[PET-MAD-S 1.6 (machine-learned potential)] tetragonal HfNbC2 [P4/mmm], Zr_Hf, 1 in 8: ΔE_sub = 0.2 eV
[WC] tetragonal HfZrGe2O8 [I-4], Bi_Ge (site 2 of 2), 1 in 4 (remark: doubtful: it includes the strain energy of another functional's geometry): ΔE_sub = 3.6 eV
[LDA] β-InSe [P63/mmc], Zn_In, 1 in 16 (remark: doubtful: it includes the strain energy of another functional's geometry): ΔE_sub = 0.9 eV
[PET-OMAD-S (machine-learned potential)] hexagonal ReB2, S_B, 1 in 16: ΔE_sub = 3.1 eV
[PBEsol] rock-salt ScN [Fm-3m], Ba_Sc, 1 in 16 (remark: doubtful: it includes the strain energy of another functional's geometry): ΔE_sub = 8.5 eV
[PBEsol] tetragonal SrLaGaO4 [I4mm], Zn_Ga, 1 in 5: ΔE_sub = 2.9 eV
[PBEsol] trigonal Cd2SSe [P3m1], As_Se, 1 in 9: ΔE_sub = 2.0 eV
[TPSS] V5B2Si [Fmmm], C substituting for B, 1 in 8 (remark: doubtful: it includes the strain energy of another functional's geometry): ΔE_sub = 0.3 eV
[r2SCAN] tetragonal InGaAl2N4 [P-42m], Ti_Ga, 1 in 4: ΔE_sub = -0.9 eV
[r2SCAN+D3(BJ)-ATM] LuNbSe4 [P-6m2], Ta substituting for Nb, under -1% of biaxial strain in the (0001) plane, 1 in 4 (remark: doubtful: it includes the strain energy of another functional's geometry): ΔE_sub = 0.1 eV
[optB88-vdW] trigonal Ti4Al2CN [P-3m1], Si_Al, 1 in 8 (remark: doubtful: it includes the strain energy of another functional's geometry): ΔE_sub = -0.2 eV
[PET-MAD-S 1.6 (machine-learned potential)] rhombohedral TiTaC2 [R-3m], B_C, 1 in 14: ΔE_sub = 0.5 eV
[WC] YAl2N3 [P-3m1], Zr substituting for Al, 1 in 8 (remark: doubtful: it includes the strain energy of another functional's geometry): ΔE_sub = -1.2 eV
[WC] t-ZrO2, vanadium replacing Zr, 1 in 8 (remark: doubtful: it includes the strain energy of another functional's geometry): ΔE_sub = 4.0 eV
[r2SCAN] trigonal Hf2S3Se [P3m1], Cl_S (site 3 of 3), 1 in 12 (remark: doubtful: it includes the strain energy of another functional's geometry): ΔE_sub = 0.1 eV
[SCAN] cubic V [Im-3m], Mn_V, 1 in 32 (remark: doubtful: it includes the strain energy of another functional's geometry): ΔE_sub = -0.4 eV
[MACE-MPA-0 (machine-learned potential)] trigonal Ti4BNS2 [P-3m1], As_N, 1 in 4: ΔE_sub = 3.1 eV
[LDA] trigonal ZrSSe [P3m1], Cl_Se, 1 in 9 (remark: doubtful: it includes the strain energy of another functional's geometry): ΔE_sub = -1.1 eV
[PBE] rhombohedral In3GaP2As2 [R3m], Se_As (next to 3 Ga and 1 In), 1 in 8: ΔE_sub = 0.0 eV
[PBE] GaS, In_Ga in a sheet, 1 in 18: ΔE_sub = 0.3 eV
[SevenNet-l3i5 (machine-learned potential)] orthorhombic SnGe2N4 [Imma], O_N (next to 3 Ge and 1 Sn), 1 in 16: ΔE_sub = -2.0 eV
[PBE] CuPt-ordered InGaAs2 [R3m], Pb substituting for In, 1 in 7 (remark: doubtful: it includes the strain energy of another functional's geometry): ΔE_sub = 0.9 eV
[PBE] Tl3NbSe4 [I-43m], Mo substituting for Nb, 1 in 4: ΔE_sub = 1.9 eV
[LDA] α-SnO [P4/nmm], Ga_Sn, 1 in 16 (remark: doubtful: it includes the strain energy of another functional's geometry): ΔE_sub = 0.3 eV
[PET-OMat-S (machine-learned potential)] tetragonal Co2B [I4/mcm], C_B, 1 in 8: ΔE_sub = 1.9 eV
[PBEsol] trigonal HfNb2CN2 [P-3m1], B_C, 1 in 4: ΔE_sub = 0.1 eV
[LDA] trigonal Mo2SSeTe2 [P3m1], P_Te (site 1 of 2), 1 in 8 (remark: doubtful: it includes the strain energy of another functional's geometry): ΔE_sub = 0.1 eV
[rVV10] rhombohedral GeSb2Se2Te2 [R3m], Cd_Sb (next to 6 Se), 1 in 8 (remark: doubtful: it includes the strain energy of another functional's geometry): ΔE_sub = -0.4 eV
[MS2] hexagonal HgS [P63mc], As_S (site 1 of 2), under +0.75% of biaxial strain in the (0001) plane, 1 in 16 (remark: doubtful: it includes the strain energy of another functional's geometry): ΔE_sub = 1.1 eV
[PET-OMat-S+D3(BJ) (machine-learned potential)] Sn2GeSSe5, Bi_Sn (next to 2 S and 4 Se) in a sheet, 1 in 6: ΔE_sub = 0.9 eV
[r2SCAN] TiFe [Pm-3m], Ag substituting for Fe, 1 in 16 (remark: doubtful: it includes the strain energy of another functional's geometry): ΔE_sub = 2.1 eV
[PBEsol] cubic TiP2O7 [Pa-3], Si_P, 1 in 8: ΔE_sub = 0.8 eV